Calculated properties

With PBEsol, we obtain for polar o-Hf0.5Zr0.5O2 with 12.5% of the cations replaced by Y and 3.12% of the O sites left vacant as compensation ((111) film at 0% biaxial strain, one quasi-random Hf14Zr14Y4O62 cell, single domain, axis 1 the long one and 3 along the polarization as counted from fluorite) (remark: not checked against measurements) an effective piezoelectric coefficient d33,f of a clamped film along the film normal of 0.52 pm/V.